DFT results

## Ca6SeS5 in C2/m
PET-OMat-S (machine-learned potential) results
shear modulus (Hill average): 37.34 GPa
Young's modulus (Hill average): 90.45 GPa
highest zone-centre vibration of the computed cell: 266.8 cm⁻¹
Poisson's ratio (Hill average): 0.211
longitudinal speed of sound in a polycrystal: 6.058 km/s
transverse speed of sound in a polycrystal: 3.666 km/s

## Pt2PdTa3 in P4/mmm
PET-MAD-S 1.6 (machine-learned potential) results
shear modulus (Hill average): 102.1 GPa
Young's modulus (Hill average): 266.1 GPa
elastic constant C11: 411.4 GPa
elastic constant C12: 96.64 GPa
elastic constant C13: 157.9 GPa
elastic constant C33: 384.2 GPa

## Sc2BaS3 in P-3m1
SevenNet-0 (machine-learned potential) results
shear modulus (Hill average): 30.22 GPa
Young's modulus (Hill average): 78.73 GPa
elastic constant C11: 96.07 GPa
elastic constant C12: 36.95 GPa
elastic constant C13: 57.41 GPa
elastic constant C33: 113.7 GPa

## Ru4NiAl3Ge2 in C2/m
PET-OMat-S (machine-learned potential) results
shear modulus (Hill average): 94.38 GPa
Young's modulus (Hill average): 243.6 GPa
highest zone-centre vibration of the computed cell: 350.1 cm⁻¹
energy of mixing from Ru4NiGe5 and Ru4NiAl5 in the C2/m structure: -59.25 meV/atom
Poisson's ratio (Hill average): 0.291
longitudinal speed of sound in a polycrystal: 6.114 km/s

## W3SiGe5 in C2
PET-OMAD-S (machine-learned potential) results
shear modulus (Hill average): 113.6 GPa
Young's modulus (Hill average): 284.6 GPa
highest zone-centre vibration of the computed cell: 353.3 cm⁻¹
energy of mixing from WSi2 and WGe2 in the P6222 structure: 12.82 meV/atom
Poisson's ratio (Hill average): 0.253
longitudinal speed of sound in a polycrystal: 5.373 km/s

## Zn4AgAuCu in P2/m
PET-OMat-S (machine-learned potential) results
shear modulus (Hill average): 23.73 GPa
Young's modulus (Hill average): 65.10 GPa
highest zone-centre vibration of the computed cell: 210.1 cm⁻¹
Poisson's ratio (Hill average): 0.372
longitudinal speed of sound in a polycrystal: 3.545 km/s
transverse speed of sound in a polycrystal: 1.602 km/s

## AlPTe2Se2 in P1
MACE-MPA-0 (machine-learned potential) results
shear modulus (Hill average): 9.68 GPa
Young's modulus (Hill average): 24.72 GPa
Poisson's ratio (Hill average): 0.277
longitudinal speed of sound in a polycrystal: 2.749 km/s
transverse speed of sound in a polycrystal: 1.526 km/s
elastic Debye temperature: 160.4 K

## NiCo2W in I-4m2
SevenNet-0 (machine-learned potential) results
shear modulus (Hill average): 73.01 GPa
Young's modulus (Hill average): 199.7 GPa
elastic constant C11: 300.6 GPa
elastic constant C12: 236.4 GPa
elastic constant C13: 217.6 GPa
elastic constant C33: 323.4 GPa

## Al5CoRh4 in P4/mmm
SevenNet-0 (machine-learned potential) results
shear modulus (Hill average): 47.05 GPa
Young's modulus (Hill average): 130.3 GPa
elastic constant C11: 234.4 GPa
elastic constant C12: 165.8 GPa
elastic constant C13: 166.9 GPa
elastic constant C33: 222.4 GPa

## CuInSTe in Cc
PET-MAD-S 1.6 (machine-learned potential) results
shear modulus (Hill average): 22.52 GPa
Young's modulus (Hill average): 59.69 GPa
Poisson's ratio (Hill average): 0.326
longitudinal speed of sound in a polycrystal: 3.965 km/s
transverse speed of sound in a polycrystal: 2.016 km/s
elastic Debye temperature: 229.0 K

## orthorhombic VInO4
MACE-MPA-0 (machine-learned potential) results
shear modulus (Hill average): 37.91 GPa
Young's modulus (Hill average): 97.00 GPa
Poisson's ratio (Hill average): 0.279
longitudinal speed of sound in a polycrystal: 5.304 km/s
transverse speed of sound in a polycrystal: 2.935 km/s
elastic Debye temperature: 399.7 K

## HfRhPtIn in I-4m2
MACE-MPA-0 (machine-learned potential) results
shear modulus (Hill average): 54.31 GPa
Young's modulus (Hill average): 147.7 GPa
elastic constant C11: 227.1 GPa
elastic constant C12: 122.3 GPa
elastic constant C13: 164.6 GPa
elastic constant C33: 251.9 GPa

## Ga2Al2InAu3Ca2 in I212121
PET-OMat-S (machine-learned potential) results
shear modulus (Hill average): 19.65 GPa
Young's modulus (Hill average): 53.82 GPa
highest zone-centre vibration of the computed cell: 320.0 cm⁻¹
energy of mixing from Ca2Au3InGa4 and Ca2Au3InAl4 in the P-4m2 structure: 0.349 meV/atom
Poisson's ratio (Hill average): 0.369
longitudinal speed of sound in a polycrystal: 3.529 km/s

## In2ZnSe4 in P-42m
PET-OMat-S (machine-learned potential) results
shear modulus (Hill average): 18.21 GPa
Young's modulus (Hill average): 46.36 GPa
elastic constant C11: 48.82 GPa
elastic constant C12: 26.43 GPa
elastic constant C13: 27.22 GPa
elastic constant C33: 47.01 GPa

## Cu6Pt5PdNi2Co2 in P1
EAM (force field) results
shear modulus (Hill average): 51.49 GPa
Young's modulus (Hill average): 139.1 GPa
highest zone-centre vibration of the computed cell: 261.4 cm⁻¹
energy of mixing from Co2Ni3Pt5Cu6 and Co2Pd3Pt5Cu6 in the P1 structure: 16.51 meV/atom
Poisson's ratio (Hill average): 0.351
longitudinal speed of sound in a polycrystal: 4.020 km/s

## Zn5In2TeSe7 in Cm
PET-OMAD-S+D3(BJ) (machine-learned potential) results
shear modulus (Hill average): 23.18 GPa
Young's modulus (Hill average): 60.58 GPa
highest zone-centre vibration of the computed cell: 245.2 cm⁻¹
energy of mixing from Zn5In2Se8 and Zn5In2Te8 in the I-4m2 structure: 4.413 meV/atom
Poisson's ratio (Hill average): 0.307
longitudinal speed of sound in a polycrystal: 3.814 km/s